DFT results

crystal  system  theory  remark  energy of the parent bulk crystal relative to the bulk monoclinic (P21/c) phase [meV per cation]
substrate-free ZrO2 film with a thickness of 5 cation layers, cut parallel to the (111) plane of the polar Pca21 crystal  P along c, adsorption of 2 OH⁻ on the P+ surface and 2 H⁺ on the P− surface per 46 Å²  r2SCAN+rVV10  not checked against measurements  34.8
substrate-free HfO2 film with a thickness of 5 cation layers, cut parallel to the (111) plane of the polar Pca21 crystal  top and bottom surfaces each with 3 adsorbed HCl per 45 Å² cell, polar direction c  r2SCAN+rVV10  not checked against measurements  44.8